Compound	Symmetry	System	Theory	Remark	Result
bare Co(0001)	-	surface Co atom (bonded to 9 Co, and to Cl of the adsorbate; 0.1 Å above the adsorbate-free surface's top heavy atom; one of 6 alike) beside reacted AlMeCl2 (split into CH3Al (on Co) and 2 × Cl (on Co)), coverage 1.19 per nm²	r2SCAN ΔSCF on r2SCAN+rVV10 geometries	its lab check passed, but had no case like this; its calibration, in a metal, may not carry over; other products may be lower; about the mean of a spin-split line	Co 2p3/2 binding energy (referenced to the Fermi level, calibrated to one measured line) 778.29 eV
NbN(100) surface carrying 2.6 adsorbed hydrogen atoms per nm², with no adsorbates beforehand	-	reaction 1/2 H2(g) → H(surface), surface unit cell of 0.78 nm²	RPBE//r2SCAN+rVV10	not checked against measurements	mean energy change of the reaction on going from zero to this coverage 0.16 eV; ΔEr averaged over the coverage interval starting at 1.3 nm⁻² and ending at this coverage 0.17 eV
the reaction CH3C(CH3)CH3* → CH3C(CH2)CH3* + H* on Si-terminated tetragonal WSi2(112) precovered with 7.2 N per nm²	-	1.24 nm² cell	harmonic transition-state theory on r2SCAN+rVV10//rev-vdW-DF2	the same calculation in rev-vdW-DF2 missed its lab check on clean surfaces' barriers; the surface itself rearranges	log10 of the rate constant of the forward reaction in s⁻¹ at 200 °C -5.6; log10 of the rate constant of the forward reaction in s⁻¹ at 300 °C -2.3; log10 of the rate constant of the forward reaction in s⁻¹ at 400 °C 0.0; log10 of the backward rate constant in site⁻¹ s⁻¹ at 300 °C and unit coverages 0.9
amorphous In-Ga-Zn oxide (In:Ga:Zn = 3:1:1)	-	O atom (bonded to 3 In and 1 Zn; 3.59 Å from the defect) at an O vacancy with one H 2.9 Å away (charge -1; as H on metal; the missing O was bonded to 2 In, 1 Ga and 1 Zn; the metals nearest to the vacant site are In at 1.4 Å, Ga at 1.7 Å, In at 2.5 Å, Zn at 2.5 Å and In at 3.6 Å)	LAK on r2SCAN geometries	such values missed their lab check; a learned potential made the glass; metals trap two of the electrons, and in HSE06 such forms are almost never as stable as charge +1; the sign means little, as η is near 1	¹⁷O NMR quadrupolar coupling parameter C_Q 2.60 MHz
gallium nitride	-	lithium–magnesium complex (Li_{Ga}–Mg_{Ga}), net magnetization 1 μB (q = 0), 2 μB (q = -1), metastable geometry for q = 0	HISS	may be a broken-symmetry spin state; the carrier's state changes on the way, so the curve is extrapolated; such barriers missed their lab check, and real ones can be far lower	Marcus activation energy for electron capture by the defect in charge state 0 1.83 eV
Gd substituting for Hf at the 180° domain wall on (110) in ferroelectric orthorhombic (Pca2_1) HfO2	-	tetragonal sense reversed at the wall, polar layers in step, q = -1, defect at (0, 0, 0) of the non-polar parent cell, 73 Å²/defect of wall, moving wall with O passing the cation plane	r2SCAN on r2SCAN+rVV10 geometries	not checked against measurements; depends on the cell's width	domain-wall propagation barrier in the absence of the defect, at equal wall area 0.283 eV
reaction MoO2Cl2(g) + 4 NH3(g) → MoN(s) + 3 H2(g) + 3/2 N2(g) + 2 HCl(g) + 2 H2O(g)	-	-	r2SCAN+rVV10//rev-vdW-DF2	this method missed its lab check, putting depositions too far uphill	reaction energy (electronic) 3.12 eV; reaction Gibbs energy at 200 °C with all gaseous species at partial pressures of 1 bar 0.37 eV; reaction Gibbs energy at 300 °C with all gaseous species at partial pressures of 1 bar -0.03 eV; reaction Gibbs energy at 400 °C with all gaseous species at partial pressures of 1 bar -0.44 eV
ZrCp(NMe2)3 adsorbed on bare Al(111)	-	coverage 0.91 per nm², intact	rev-vdW-DF2	the same calculation in r2SCAN+rVV10 missed its lab check; partly dissociated, with a bond stretched by over 18%	Ead (negative values indicate attraction to the surface) -1.25 eV
β-silicon nitride	-	carbon–titanium complex (C_{Si}–Ti_{Si}), net magnetization 1 μB (q = -1), 0 μB (q = -2), metastable geometry for q = -2	r²SCAN	it has rearranged away from the named sites; a lower electronic state was found; one vibration describes it poorly; from an extrapolated curve; such barriers missed their lab check, and real ones can be far lower	classical hole-capture energy barrier from the crossing of the configuration-coordinate curves, initial charge -2 1.66 eV
amorphous In-Ga-Zn-O (In:Ga:Zn = 2:1:1)	-	O atom (neighbours Ga at 1.89 Å (which has 4 O), In at 2.14 Å (5 O), In at 2.15 Å (5 O); 2.33 Å from the defect) at an O vacancy with one H 3.7 Å away (charge -1; as H on metal; the missing O was bonded to 1 In, 1 Ga and 1 Zn; the metals nearest to the vacant site are In at 2.2 Å, In at 2.6 Å, Ga at 3.3 Å, Zn at 3.6 Å and Ga at 3.8 Å)	LAK ΔSCF on r2SCAN geometries	not checked against measurements; a learned potential made the glass; it may ionize in a larger cell; metals trap two of the electrons, and in HSE06 such forms are almost never as stable as charge +1; includes a lasting rearrangement of the glass; without the cell's charged background, about 0.2 eV higher per unit of positive charge	EB(O 1s) − ⟨EB(O 1s, defect-free film)⟩ 0.25 eV
clean (2 × 1) Si(001) surface	-	band of the rock of PH2 bonded to Ge (one mode per cell) at the reacting site after the step PH3(g) → PH2* + H* (at the two atoms of one dimer (bare Ge and bare Ge)), 2.4 nm² supercell	r2SCAN+rVV10	not checked against measurements; the product may have lower forms	IR intensity per cell with the field normal to the surface 1.4 km/mol
inward migration of F at the NiAl(100) surface with Al termination	-	initial state: most stable surface site, final state: most stable subsurface site down to 2.15 Å, moving atom: the most weakly adsorbed of 3 F per cell (4.5 nm⁻²), others remain adsorbed	BEEF-vdW on rescaled rev-vdW-DF2 geometries	not checked against measurements; metastable, as a structure with another adatom moved lies lower; the saddle leads to a state with another adatom moved	overall energy barrier without zero-point correction 4.56 eV
OH-terminated α-cristobalite SiO2(101) with 4.9 single Si-OH groups per nm²	-	band of the Si-O stretch of OH bonded to Si (mixed with the bend of OH bonded to Si; motion of the slab's own bonds; the lower in wavenumber of 2 such; 2 modes per cell) at the reacting site after the step La-O-H* + HfCl4 → La-O-HfCl3* + HCl (earlier: LaCp3 binds at O-H and loses Cp as CpH, then H2O replaces the grafted group's Cp with OH, releasing CpH (twice)), 1.6 nm² supercell	rev-vdW-DF2	the product may have lower forms	mean bond length ⟨r⟩ of the stretching bonds 1.644 Å
layered hexagonal (held flat) ZnO with Zr on 2.08% of the cation sites and compensating vacancies on 2.08% of the cation sites	-	stress-free, one quasi-random Zn46ZrO48 cell	LDA	not checked against measurements	energy relative to the wurtzite phase 97.1 meV per formula unit
entrance-channel complex of the gas-phase WBr5 + PH3 → W(PH2)Br4 + HBr protolysis	-	S = 1/2	ωB97X-D3(BJ)	-	d(H–Br) for the bond formed by the reaction 3.09 Å; H-Br MBO (bond formed on reaction) 0.00
unsupported (010) nanosheet comprising 6 cationic layers of orthorhombic Pbcn-ZrO2	-	Miller indices referred to a 5.0 × 5.6 × 5.2 Å cell, 2 H2O adsorbed per 26 Å² surface cell on each side	LDA on r2SCAN+rVV10 geometries	not checked against measurements; the Pbcn crystal isn't quite a minimum; it may have no barrier to the lower form; sensitive to the arrangement of H; only metastable	absolute value of the vacuum-level discontinuity across the film 0.01 eV
α-alumina	R-3c, rhombohedral	cobalt substituting for aluminum, q = -1, S = 3/2, approximately C3 symmetry	DD-PBE0 on HSE06 geometries	-	net spin magnetization summed over all Al sites 0.01 electrons; net spin magnetization summed over all Co sites 2.74 electrons; net spin magnetization summed over all O sites 0.26 electrons
slab model of the tetragonal HfO2 (101) surface (P42/nmc, free-standing, 6 cation layers)	-	indexed on a 3.6 × 3.6 × 5.2 Å cell, with 2 H2O taken up on each face, doped with 1 Al for Hf and 1 interstitial H per 45 Å² cell, dopants in the second cation layer at the face with the lower vacuum level before doping	PBEsol on r2SCAN+rVV10 geometries	not checked against measurements; the doped film is only metastable	dopant solution energy (sources: corundum and H2O, sink: monoclinic HfO2) 0.540 eV per Al
aqueous hydrolysis of the silicon–nitrogen bond by H2O in silicon nitride modeled as the SiF3-NHSi(OH)3 cluster	-	associative pathway in pure water, 3 extra explicit H2O	LC-ωPBE-D3(BJ)/SMD//B3LYP-D4	this method missed its lab check; the change with temperature is unreliable; ωB97M-V's Si-N barriers are far below those from measured etch rates	log10 k (Eyring, per bond, k in s⁻¹, 80 °C, pure water) 8.6; log10 k (Eyring, per bond, k in s⁻¹, 160 °C, pure water) 7.9
reactant complex (RC) for the ligand-exchange reaction BHBr2 + AlH3 → BH2Br + AlH2Br in the gas phase	-	singlet spin state	ωB97M-V//ωB97X-D3(BJ)	not checked against measurements	relative enthalpy at 298 K (vs. separated reactants) -93.2 kJ mol⁻¹
O vacancy close to the SiO2/Si0.25Ge0.75(001) interface, with unstrained Si0.25Ge0.75	-	at a depth of 0.5 Å in amorphous SiO2 from interface 2, 2-fold coordinated by Si	TASK	one site in one model; shallow levels aren't counted	sole stable charge state within the Si0.25Ge0.75 band gap 0.00 e
HfZrO4	Pc	Y on Zr's site next to Y on Zr's site, polar orthorhombic phase, Hf and Zr in alternate (001) planes, charge -1, spin 1/2, about C1 symmetry, nucleus: Zr with 7 O at 1.98 to 2.27 Å, 3.09 Å from the atom with the most spin	HSE	this charge is never the stable one; the isotropic part is numerically unsure by about 3 MHz; the isotropic part lacks core polarization	⁹¹Zr isotropic hyperfine coupling constant 2.77 MHz
strontium fluoride	Fm-3m, cubic	fluorite lattice, pulled along [100], free to deform laterally and in shear	r²SCAN	past the first instability in r2SCAN	transverse strain ε⊥ orthogonal to [010] and the load under an applied tensile strain of 32.5% -4.0 %; transverse strain ε⊥ orthogonal to [010] and the load under an applied tensile strain of 35% -3.8 %; transverse strain ε⊥ orthogonal to [010] and the load under an applied tensile strain of 37.5% -3.4 %; transverse strain ε⊥ orthogonal to [010] and the load under an applied tensile strain of 40% -3.0 %; transverse strain ε⊥ orthogonal to [010] and the load under an applied tensile strain of 42.5% -2.6 %; transverse strain ε⊥ orthogonal to [010] and the load under an applied tensile strain of 45% -2.2 %
amorphous Al2O3/amorphous In3GaZn2O8 heterostructure	-	Ga atom (bonded to 4 O at 1.78 to 1.92 Å; 2.6 Å from the defect's centre; 0.9 Å into the amorphous In3GaZn2O8 from the interface) at an O vacancy with added H (charge +3; 0.9 Å into the amorphous In3GaZn2O8 from the interface) in a stack	HSE	one small model of the interface; includes a wider rearrangement of the stack; atoms move off their sites; the passivant doesn't stay bonded at the defect	IAO partial charge on Ga in the ground state 1.12 e
MoOF4(g) + (CH3)3CNH2(g) → MoO((CH3)3CNH)F3(g) + HF(g)	-	-	r2SCAN-D4//ωB97X-D3(BJ)	the same calculation in ωB97M-V missed its lab check on transition metals' reaction enthalpies	ΔH_rxn at 298 K 17.3 kJ mol⁻¹
vitreous ZnSnO3	-	reaction Sn-O + NH3 → Sn-NH2 + H-O of one molecule with one Sn-O bond, one site chosen for a low-lying TS, bond length 1.96 Å, attacked Sn neighbors: 5 O, leaving O neighbors: 1 Sn + 2 Zn, angles to the bond: 110°, 112°	PBE0-D3(BJ) on r2SCAN+rVV10 geometries	barely checked against measurements; a learned potential made the glass; other bonds change too; probably about 0.2 eV too low, to judge by coupled cluster on molecules; the search is unsure in glasses with a metal; the attacked bond doesn't fully break; a higher saddle may lie on the way	energy barrier relative to the most stable pre-reaction complex at the bond 0.50 eV
aqueous cleavage of the Si-N bond of the silicon oxynitride cluster model Si(OSiH3)(NH2)2-NHSiH3 by two HF	-	associative mechanism, 3 additional explicit waters, preformed etchant complex at 1 mol/L	PBE0-D3(BJ)/SMD//B3LYP-D4	this method missed its lab check; probably overstates the barrier, as another protonated group would leave first; another path, with a much lower barrier, may be taken instead; ωB97M-V's Si-N barriers are far below those from measured etch rates	ΔG‡(25 °C, largest rise from reactants or any earlier minimum) 25.3 kJ mol⁻¹; log10 of the reaction rate per bond in 1/s from the Eyring equation at 25 °C with the preassociated etchant complex at 1 M 8.4
Al,V co-doped antipolar orthorhombic Pbca HfO2 with 3.12% Al and 3.12% V on the cation sites	-	relaxed lattice parameters and positions (zero stress), one Hf30AlVO64 SQS, no configurational averaging	r²SCAN	not checked against measurements	smallest pseudocubic lattice constant 4.988 Å; middle pseudocubic lattice parameter 5.047 Å; longest pseudocubic lattice parameter 5.203 Å
Be/Ge co-substituted AlN in the layered hexagonal phase, kept flat, with cation-site fractions of 8.33% and 8.33%, respectively	-	relaxed lattice parameters and positions (zero stress), one Al40Be4Ge4N48 SQS, no configurational averaging	HSE06 on r2SCAN+rVV10 geometries	not checked against measurements	valence-band maximum relative to that of the wurtzite phase, aligned at the anions 1.07 eV; conduction band minimum relative to that of the wurtzite phase, anion-aligned 0.10 eV
ruthenium monosilicide	Pm-3m, cubic	Ni dissolved, chemical-potential range limited by precipitation of the pure elements or by vacancies forming spontaneously, without other compounds as competing phases	optB86b-vdW on r2SCAN geometries	the same calculation in r2SCAN missed its lab check; may not be converged with the cell's size; this route is in doubt	Ru-rich equilibrium activation enthalpy of diffusion via V_Si, with its most stable site as the zero of energy 2.81 eV; equilibrium activation energy for diffusion by the Si vacancy mechanism, relative to its most stable site (Si-rich limit) 4.09 eV
O dangling bond (backed by one Si) with added H near the interface of amorphous SiO2 on monolayer MoS2	-	at a depth of 0.5 Å in amorphous SiO2 from interface 1	HISS	one site in one model; includes a wider rearrangement of the stack; a lower structure may be missing; the same calculation in HSE06 missed its lab check	passivation reaction energy (negative = exothermic) with H2 molecules as the reservoir, EF at mid-gap of monolayer MoS2 -2.74 eV
arsenic vacancy near the HfO2/GaAs(110) interface	-	3.1 Å deep in GaAs, measured from interface 1 (upper (110) face of GaAs against HfO2), 4 Ga neighbours	HSE	one site in one model; a metastable level; the defect moves or rebonds away from this site; not converged with the cell's size; this method missed its lab check	Et − Ev (-2/-3), GaAs 0.87 eV; depth of the (-2/-3) level below the GaAs conduction band minimum 0.38 eV; Et − Ev (-2/-3), a-HfO2 4.33 eV; (-2/-3) charge transition level below the CBM of amorphous HfO2 1.23 eV